First-principles data

Crystal	Symmetry	System	Theory	Remark	Result
gas-phase dissociative ionization e⁻ + PCl2(NHtBu) → PCl2⁺ + NHtBu + 2 e⁻	-	-	ωB97M-V//ωB97X-D3(BJ)	not checked against measurements	thermochemical threshold at 0 K 11.85 eV
indium gallium zinc oxide	No. 10	substitutional selenium on the oxygen site (SeO), no cation disorder, O site with first shell of 2 Ga + 2 Zn at mean distance 2.03 Å, net spin moment 0 μB in charge state +2 and 1 μB in charge state +1	DD-r²SCAN	one charge is never the lowest (negative U); such values missed their lab check	reorganization energy in charge state +2, from the optimized geometry of charge state +1 1.92 eV
gaseous BCl(NEt2)⁺	-	cation of: chloro(diethylamido)boron	ωB97M-V//ωB97X-D3(BJ)	-	spin multiplicity of the lowest electronic state 1
monoclinic HfO2	P21/c	Al on Hf's site next to N on O's site, in its lowest form at each charge	DFT-HSE06	the supercell may bias an open shell's anisotropy; not checked against measurements	lowest principal value of the elastic dipole tensor for q = +3, EF = E_VBM (positive = expansive) -2.6 eV; elastic dipole tensor, middle principal component, q = +3, EF at VBM, positive if the defect expands the lattice 6.6 eV; highest elastic dipole principal value for the defect with charge +3, Fermi level at the top of the valence band (expansion positive) 9.1 eV
amorphous Si3N4 film surface with NH2 and NH site densities of 4.3 and 4.3 nm⁻², respectively	-	trihydrido(trimethylamine)aluminium adsorbed, in-plane cell area 1.16 nm²	ωB97M-V//r²SCAN+rVV10	not checked against measurements; one patch of a glass that a learned potential made; the slab has a lower form	energy of molecular adsorption, with negative values meaning bound -1.16 eV
a-In–Ga–Zn–O with cation ratio In:Ga:Zn = 2:1:1	-	O atom (bonded to 1 In, 1 Ga and 1 Zn at 1.92 to 2.08 Å), non-defective cell, melt-quench realization 3	DFT-r2SCAN	such values missed their lab check; a learned potential made the glass	¹⁷O NMR quadrupolar coupling parameter C_Q 4.43 MHz; quadrupole asymmetry parameter η 0.19
hydroxylated α-Al2O3(0001), with 15.3 bridging OH per nm²	-	band of the torsion of CH3 bonded to Si (3 modes per cell) at the reacting site after the step O-H* + SiMe2(NMe2)2 → O-SiMe2(NMe2)* + HNMe2, 1.4 nm² cell	DFT-PBEsol	such values missed their lab check in r2SCAN+rVV10; the product may have lower forms; less sure, as it couples to atoms that were held	intensity-weighted centroid of the harmonic frequencies 325 1/cm
bare W(110)	-	reaction IMe → C5H7N2* + H* (by C-H scission; IMe = 1,3-dimethylimidazol-2-ylidene), 1.13 nm² cell, gas at 10 Pa	transition-state theory on r²SCAN+rVV10	this method missed its lab check on sticking probabilities	Arrhenius activation energy of the reaction from the adsorbed state at 250 °C 0.90 eV; log10 A (s⁻¹), reaction from the adsorbed state, 250 °C 12.6; base-10 logarithm of the unimolecular rate constant from the adsorbed state in s⁻¹ at 250 °C 3.9; log10 of the reverse rate constant in s⁻¹ at 250 °C -0.9; log10 of the reaction probability at 250 °C 0.0
(111) face of silicon with one hydrogen atom chemisorbed on every outermost atom	-	reaction Si-H* + BCl3 → Si-BCl2* + HCl (ligand exchange on a hydrogen-ended surface), A_cell = 1.15 nm²	HSE06-D3(BJ)//r²SCAN+rVV10 with a ωB97M-V cluster correction	not checked against measurements	energy barrier relative to the adsorbed reactants 1.87 eV; E(TS) − E(separated reactants) 1.56 eV; ΔE‡_rev (adsorbed products → TS) 1.16 eV; overall activation energy (maximum energy increase from any state to any later state, including desorption) 1.87 eV
CH3 adsorbate on TiN(111) capped with a saturated NH layer in place of the next N layer	-	associative (non-dissociative) adsorption at 1.08 nm⁻²	r²SCAN+rVV10	an idealized termination; at best metastable, as a reacted form is lower in r2SCAN+rVV10; a bond of the surface opens	shortest bond length between an C atom of the adsorbate and an N atom of the surface 1.44 angstrom; largest Δr(C–H) upon adsorption 0.023 angstrom
the gas-phase dissociative ionization e⁻ + MoCp2(NH2)2 → MoCp(NH2)2 + Cp⁺ + 2 e⁻	-	-	B2GP-PLYP-D3(BJ)//ωB97X-D3(BJ)	not checked against measurements; a ground state's spin is unsure	thermochemical threshold at 0 K 10.98 eV
α-cristobalite SiO2(101) surface with a single-silanol density of 4.9 nm⁻²	-	reaction O-Si(SiCl3)Cl2* + H2O + H2O → O-Si(SiCl3)Cl(OH)* + HCl + H2O (co-reactant's ligand exchange; following O-H* + Si2Cl6 → O-Si(SiCl3)Cl2* + HCl; the grafted Si is bonded to one O of the surface; SiCl3 = trichlorosilyl), in-plane supercell area 1.63 nm²	transition-state theory on ωB97M-V//r²SCAN+rVV10	r2SCAN+rVV10 missed its lab check on barriers; the products lie above the transition state	common logarithm of the rate constant in s⁻¹ for the adsorbed reactant to cross the barrier at 100 °C 2.9; common logarithm of the rate constant in s⁻¹ for the adsorbed reactant to cross the barrier at 200 °C 4.6; common logarithm of the rate constant in s⁻¹ for the adsorbed reactant to cross the barrier at 300 °C 5.7; common logarithm of the rate constant in s⁻¹ for the adsorbed reactant to cross the barrier at 400 °C 6.5
H atom adsorbed on Ru(0001) at a C6H6 precoverage of 1.3 nm⁻²	-	slab cell with a surface area of 1.59 nm²	r²SCAN+rVV10//rev-vdW-DF2	the same calculation in rev-vdW-DF2 missed its lab check on clean surfaces; the clean surface's cell may differ in width	change in adsorption energy relative to the clean surface (positive = weaker binding) -0.01 eV
Cr single atom on defective free-standing 1H-MoSe2 monolayer with one missing Mo atom	-	adsorption geometry, 80-atom sheet under periodic boundary conditions	HSE06+rVV10 on r²SCAN+rVV10 geometries	-	highest occupied level relative to vacuum on the atom side -5.76 eV; E_LUMO vs. vacuum level on the side with the atom -4.36 eV
palladium monosilicide	No. 62	0.2 at.% Pd-rich	RPBE + transition-state theory with r²SCAN vibrations	the same calculation in r2SCAN missed its lab check on diffusion in compounds; a lower path may exist	activation energy for net-transport (not tracer) diffusion of Si along the a axis at 300 °C 1.01 eV; log10 of the mass-transport (non-tracer) diffusion coefficient of Si along the a axis in cm²/s at 100 °C -17.1; log10 of the mass-transport (non-tracer) diffusion coefficient of Si along the a axis in cm²/s at 300 °C -12.3; log10 of the mass-transport (non-tracer) diffusion coefficient of Si along the a axis in cm²/s at 400 °C -11.0
gas-phase electron-impact dissociative ionization e + FeF2(CO)3 → FeF(CO)3⁺ + F + 2e	-	-	r²SCAN-D4//ωB97X-D3(BJ)	not checked against measurements	thermochemical threshold at 0 K 11.60 eV
addition reaction VOCl3 + NH3 → V(NH2)(OH)Cl3 in the gas phase	-	-	ωB97X-D3(BJ)	-	r(H···N) in the product (cleaved bond) 3.20 angstrom; residual H···N Mayer bond order in the product after cleavage of that bond 0.00; V-N distance in the product (new bond) 1.78 angstrom; Mayer bond order of the new V-N bond in the product 1.43; H-O distance in the product (new bond) 0.97 angstrom; Mayer bond order of the new H-O bond in the product 0.91
a-In–Ga–Zn–O with cation ratio In:Ga:Zn = 2:3:1	-	Ga atom (bonded to 5 O; 3.43 Å from the defect) at an O vacancy (charge +2; the missing O was bonded to 1 In and 2 Ga; nearest metals Ga at 2.2 Å, In at 2.3 Å, Ga at 2.4 Å, Ga at 3.4 Å and Zn at 3.5 Å)	DFT-r2SCAN	not checked against measurements; a learned potential made the glass; without the cell's charged background, about 0.2 eV higher per unit of positive charge; with the core hole its sign may differ	initial-state ΔBE(Ga 1s) vs. the Ga mean in the defect-free film -0.07 eV; Ga 1s binding energy shift without final-state effects, relative to the same atom in the absence of the defect 0.27 eV
surface reaction Mo(C2H5)F3_ads → Mo(C2H5)F2_ads + F_ads on single-crystal Mo(110)	-	-	rev-vdW-DF2	this method puts whole depositions too far uphill	reaction energy at infinite separation of the adsorbed species -0.04 eV
gas-phase reaction Sn(NEtMe)2 → SnH(NEtMe) + MeN=CHMe	-	-	CCSD(T)//PBE0-D3(BJ)	not checked against measurements	ΔH‡ (298 K), one step 134.0 kJ mol⁻¹
gaseous CoCp(PH3)⁺	-	quartet, cation of: (cyclopentadienyl)(phosphine)cobalt	PBE0-D3(BJ)//ωB97X-D3(BJ)	the doublet is spin-contaminated, so the true gap may differ much	ΔE_elec (doublet − quartet) 0.46 eV
solution-phase equilibrium [Ce(C5H7O2)(H2O)7]²⁺ ⇌ [Ce(C5H7O2)(OH)(H2O)5]⁺ + H⁺ + H2O (solvent: water)	-	ligand, in any protonation state: acetylacetonate	ωB97M-V/C-PCM//B3LYP-D4 with no outer waters and a literature proton hydration energy	the same calculation in ωB97M-V/SMD missed its lab check	negative base-10 logarithm of the acid dissociation constant at 25 °C 8.1
one HF molecule on free-standing pristine monolayer 1H-MoS2	-	-	r²SCAN+rVV10	r2SCAN+rVV10 missed its lab check on the few such cases measured	physical adsorption energy (negative = energetically favorable) -0.163 eV
rock salt magnesium monoxide	-	zinc interstitial defect (Zn_{i})	r²SCAN with HSE06 band edges	a lower state may be missing	zero-phonon transition energy for hole capture by the q = +1 defect 4.99 eV; relaxation energy for hole capture in charge state +1 1.79 eV; average phonon energy ⟨ħω⟩ for hole trapping at a defect of charge +1 56 meV; classical hole capture barrier (q = +1) 1.43 eV; photoluminescence linewidth at 300 K for recombination of a valence-band hole with the defect in charge state +1 0.84 eV
Nb on W's site in free-standing monolayer WSe2 (2H) under 2% biaxial compression	-	-	r²SCAN+rVV10	depends on the cell's size; a carrier spreads over the cell; not checked against measurements	neutral formation energy with elemental references body-centred cubic niobium and tungsten -0.82 eV
an isolated pair of neutral Zn and Mo atoms	-	lowest electronic state found, classical scattering by the repulsive part of the potential, by centre-of-mass energy	scalar-relativistic r²SCAN	not checked against measurements	momentum transfer cross-section σmt at a collision energy of 100 eV 4.14 Å²; momentum transfer cross-section σmt at a collision energy of 300 eV 2.55 Å²; momentum transfer cross-section σmt at a collision energy of 1000 eV 1.41 Å²; momentum transfer cross-section σmt at a collision energy of 3000 eV 0.763 Å²
Fe single atom on defective free-standing 1H-MoSe2 monolayer with one missing Mo atom	-	-	r²SCAN+rVV10	not checked against measurements; the atom falls into the opening, which then holds it; leaving the opening costs more	out-of-plane migration barrier through the layer from the landing site 0.00 eV
dissociation of adsorbed RhCl2 into adsorbed RhCl and Cl on the Al/Rh-terminated RhAl(110) surface	-	-	r²SCAN+rVV10//rev-vdW-DF2	this method puts whole depositions too far uphill	reaction energy at infinite separation of the adsorbed species 0.18 eV
gaseous TiC10H27N3Si, the monomer of Ti2(C6H15NSi)2(NMe2)4 (C6H15NSi has SMILES CC(C)(C)[Si](C)(C)[N-2])	-	from the crystal with space group P21/c, 2 formula units per primitive cell	rev-vdW-DF2	-	net dipole moment 3.56 D; lowest harmonic frequency 13 1/cm
Ni(acac)2 adsorbed on Al/Ni-terminated NiAl(110) precovered with 7.3 CH3 per nm²	-	1.64 nm² cell, acac: acetylacetonate	rev-vdW-DF2	this method missed its lab check on clean surfaces	surface binding energy of the adsorbate, Eb (negative if bound) -0.89 eV
surface reaction HCO_ads → CO_ads + H_ads on single-crystal Rh(211)	-	-	harmonic transition-state theory on optB88-vdW//rev-vdW-DF2	the same calculation in rev-vdW-DF2 missed its lab check on barriers	log₁₀ of the forward rate constant kf (s⁻¹) at 200 °C 12.9; log₁₀ of the forward rate constant kf (s⁻¹) at 300 °C 13.0; log₁₀ of the forward rate constant kf (s⁻¹) at 400 °C 13.1; lg(k_rev/s⁻¹) at 300 °C, site-normalised, unit coverages 2.0
I-covered Cu(110) at a coverage of 1.4 I atoms/nm², starting from the clean surface	-	reaction 1/2 I2(g) → I(surface), 0.72 nm² slab cell	RPBE//r²SCAN+rVV10	r2SCAN+rVV10 missed its lab check	mean reaction energy between zero coverage and this coverage -1.38 eV